DFT (PBEsol) predicts that orthorhombic LaPtAl (Pnma) has a formation enthalpy of -1.03 eV per atom. DFT (r2SCAN) predicts that tetragonal Mn<sub>2</sub>NiAl<sub>2</sub> (I4/mmm) has a formation enthalpy of -0.38 eV per atom. DFT (r2SCAN) predicts that hexagonal LaCuPb (P6<sub>3</sub>mc) has a formation enthalpy of -0.54 eV per atom. DFT (r2SCAN) gives cubic Hf<sub>3</sub>TaC<sub>4</sub> (Pm-3m) a formation enthalpy of -1.00 eV per atom. r2SCAN+rVV10 predicts that Na2Ca3Sb4 (P21) has a formation enthalpy of -0.90 eV per atom. r2SCAN+rVV10 gives Cs2Ni3S4 (Fddd) a formation enthalpy of -0.91 eV per atom. r2SCAN+D4 predicts that As3NS4Br2 (Cm) has a formation enthalpy of 0.11 eV per atom. DFT (PBE) predicts that orthorhombic Be<sub>7</sub>Se<sub>2</sub>Br<sub>10</sub> (C222) has a formation enthalpy of -0.93 eV per atom. DFT (PBE) gives Cs2Pt (P63/mmc) a formation enthalpy of 0.01 eV per atom. DFT (r2SCAN) gives CeYNi4 (F-43m) a formation enthalpy of -0.32 eV per atom. r2SCAN+U predicts that rhombohedral Ac<sub>4</sub>NiMn<sub>3</sub>O<sub>12</sub> (R-3c) has a formation enthalpy of -2.93 eV per atom. DFT (r2SCAN) gives orthorhombic Sc<sub>3</sub>CoNi<sub>2</sub>Sb<sub>3</sub> (Imm2) a formation enthalpy of -0.87 eV per atom. hybrid DFT (HSE06) gives trigonal CsPb<sub>2</sub>LaF<sub>8</sub> (P-3m1) a formation enthalpy of -3.08 eV per atom. r2SCAN+rVV10 gives TlInCl2 (Fm-3m) a formation enthalpy of -1.08 eV per atom. DFT (r2SCAN) gives orthorhombic YFe<sub>2</sub>SiC (Cmcm) a formation enthalpy of -0.45 eV per atom. DFT (PBE) gives cubic CrH<sub>3</sub> (Pm-3n) a formation enthalpy of 0.30 eV per atom. DFT (r2SCAN) predicts that hexagonal W<sub>3</sub>Os<sub>4</sub>B<sub>3</sub> (P6<sub>3</sub>mc) has a formation enthalpy of -0.14 eV per atom. DFT (PBE) gives GdZnGa (P-6m2) a formation enthalpy of -0.55 eV per atom. hybrid DFT (HSE06) gives tetragonal CsScS<sub>2</sub> (I-42d) a formation enthalpy of -1.79 eV per atom. r2SCAN+rVV10 predicts that rhombohedral VPS<sub>3</sub> (R-3) has a formation enthalpy of -0.79 eV per atom. DFT (r2SCAN) gives MnRuOs3 (P2/m) a formation enthalpy of -0.02 eV per atom. DFT (PBE) gives barytocalcite BaCa(CO<sub>3</sub>)<sub>2</sub> a formation enthalpy of -2.27 eV per atom. DFT (r2SCAN) gives NaNbF6 (Fm-3m) a formation enthalpy of -3.36 eV per atom. DFT (PBE) gives tetragonal Hf<sub>2</sub>NbV<sub>6</sub> (I4<sub>1</sub>/amd) a formation enthalpy of 0.01 eV per atom. DFT (PBE) gives HfF4 (I4/mmm) a formation enthalpy of -3.63 eV per atom. In experiments on HfF4 (monoclinic, C2/c), the formation enthalpy is -461.4 kcal/mol (298 K). DFT (r2SCAN) gives Heusler Pd<sub>2</sub>HfAl (Fm-3m) a formation enthalpy of -0.83 eV per atom. DFT (r2SCAN) predicts that rhombohedral Y<sub>2</sub>Ta<sub>2</sub>Co<sub>15</sub> (R-3m) has a formation enthalpy of -0.06 eV per atom. r2SCAN+rVV10 gives triclinic Na<sub>2</sub>Mg(SO<sub>3</sub>)<sub>2</sub>·2H<sub>2</sub>O (P-1) a formation enthalpy of -1.66 eV per atom. DFT (PBE) gives hexagonal CaCdSn (P-62m) a formation enthalpy of -0.51 eV per atom. DFT (r2SCAN) gives Al₃CeRu₄ (Im3̄m, #229) a formation enthalpy of -0.58 eV per atom. r2SCAN+rVV10 predicts that K2Hg2NiSe4 (C2/m) has a formation enthalpy of -0.56 eV per atom. DFT (r2SCAN) predicts that tetragonal Rb<sub>2</sub>NiO<sub>2</sub> (I4/mmm) has a formation enthalpy of -1.30 eV per atom.